First-principles data

According to ωB97X-D3(BJ), gaseous W(N2)⁺ (sextet, cation of: (dinitrogen)tungsten) has a zero-point energy of 0.203 eV.

At the ωB97X-D3(BJ) level, gaseous SnCl2(NMe2)2 (name: dichlorobis(dimethylamido)tin) shows a zero-point energy of 4.558 eV.

According to ωB97X-D3(BJ), gaseous BH(AsH3)⁻ (doublet, rearranged, anion of: (arsine)hydridoboron) has a zero-point energy of 0.885 eV, a lowest harmonic wavenumber of 85 cm-1 and a highest harmonic wavenumber of 2555 cm-1.

According to ωB97X-D3(BJ), gaseous TiCpMe3 (name: (cyclopentadienyl)trimethyltitanium) has a zero-point energy of 5.167 eV.

According to ωB97X-D3(BJ), gaseous Ni(EtCp)⁺ (triplet, cation of: (ethylcyclopentadienyl)nickel) (remark: a ground state's spin is unsure) has a zero-point energy of 3.857 eV.

At the ωB97X-D3(BJ) level, gaseous WH2F2 (name: difluorodihydridotungsten) (remark: a ground state's spin is unsure) shows a zero-point energy of 0.458 eV, a lowest harmonic wavenumber of 157 cm-1 and a highest harmonic wavenumber of 2088 cm-1.

At the ωB97X-D3(BJ) level, gaseous BCl3(NCMe)⁻ (doublet, anion of: (acetonitrile)trichloroboron) shows a zero-point energy of 1.464 eV.

According to ωB97X-D3(BJ), gaseous IrCl2Br⁻ (doublet, anion of: bromodichloroiridium) (remark: a ground state's spin is unsure) has a zero-point energy of 0.077 eV.